DFT results

crystal, space group, system, method, result
Ir9CrV2, "P4/mmm, No. 123", -, PBEsol+DMFT, largest long-lived d-shell local moment in the paramagnetic state 1.399 μ_B; largest instantaneous d-electron local moment 2.434 μ_B; effective mass enhancement 1.651
PdNi3Mn, "I4mm, No. 107", -, PBEsol+DMFT, largest long-lived d-shell local moment in the paramagnetic state 3.451 μ_B; largest instantaneous d-electron local moment 3.626 μ_B
Ni4Zr3Sb2As2, "I-42m, No. 121", -, PBEsol+DMFT, largest long-lived d-shell local moment in the paramagnetic state 0.022 μ_B; largest instantaneous d-electron local moment 0.988 μ_B
ReTiAs2, "Pmc21, No. 26", -, PBEsol+DMFT, largest long-lived d-shell local moment in the paramagnetic state 0.116 μ_B; largest instantaneous d-electron local moment 1.612 μ_B; effective mass enhancement 1.077
CoFe3Ni4, P4/mmm, -, PBEsol+DMFT, largest long-lived d-shell local moment in the paramagnetic state 2.241 μ_B; largest instantaneous d-electron local moment 2.595 μ_B
Al4MoLa, "Pmma, No. 51", using the LaFeAl4 cell parameters, PBEsol+DMFT, largest long-lived d-shell local moment in the paramagnetic state 0.367 μ_B; largest instantaneous d-electron local moment 1.746 μ_B; effective mass enhancement 1.223
Al3Ru4Nb, "Cmmm, No. 65", -, PBEsol+DMFT, largest long-lived d-shell local moment in the paramagnetic state 0.056 μ_B; largest instantaneous d-electron local moment 1.664 μ_B; effective mass enhancement 1.130
Ga2HgRhSr, "P4/mmm, No. 123", -, PBEsol+DMFT, largest long-lived d-shell local moment in the paramagnetic state 0.053 μ_B; largest instantaneous d-electron local moment 1.121 μ_B; effective mass enhancement 1.027
AlCoFe2Sc2, "C2/m, No. 12", -1% (100) biaxial strain, PBEsol+DMFT, largest long-lived d-shell local moment in the paramagnetic state 1.111 μ_B; largest instantaneous d-electron local moment 2.021 μ_B; effective mass enhancement 2.317
Ni5Fe, "Cmmm, No. 65", -, PBEsol+DMFT, largest long-lived d-shell local moment in the paramagnetic state 2.486 μ_B; largest instantaneous d-electron local moment 2.724 μ_B
Ni3Sb2, "Ibam, No. 72", +2% (001) biaxial strain, PBEsol+DMFT, largest long-lived d-shell local moment in the paramagnetic state 0.044 μ_B; largest instantaneous d-electron local moment 0.979 μ_B; effective mass enhancement 1.295
NiVSb2, P63/mmc, -, PBEsol+DMFT, largest long-lived d-shell local moment in the paramagnetic state 0.635 μ_B; largest instantaneous d-electron local moment 2.084 μ_B; effective mass enhancement 1.486